{"compound": "dissociation of adsorbed SiCl4 into adsorbed SiCl3 and Cl on CH2CHCH2-precovered Ni/Si-terminated NiSi(111) (1.7 CH2CHCH2/nm²)", "system": "A = 1.16 nm²", "method": "r²SCAN+rVV10//rev-vdW-DF2", "remark": "the same calculation in rev-vdW-DF2 missed its lab check on clean surfaces' barriers; DFT didn't follow the whole path", "forward barrier Ea,fwd, referenced to the adsorbed reactant [eV]": 0.54, "apparent activation barrier, referenced to the gas-phase reactant [eV]": 0.05, "TS energy shift, covered minus clean surface, gas-referenced [eV]": -0.11}